First-principles data

monoclinic C8H6ClN2S2 [P21] by r²SCAN+rVV10 -> 3p orbital population per S atom (occupied states) 3.5, S 3p-band center vs. VBM (occupied states) -4.78 eV, 3p orbital population per Cl atom (occupied states) 5.1, Cl 3p-band center vs. VBM (occupied states) -4.17 eV
orthorhombic BNbTa [Cmcm] by r²SCAN -> ħω_p (intraband, unscreened) 5.55 eV, lowest unscreened intraband plasma energy over electric-field directions 4.33 eV, lowest plasmon frequency 21.65 eV, solar energy absorption of an opaque layer 45 %, visible light transmittance of a 10 nm film 23 %, width of the hyperbolic region 0.00 eV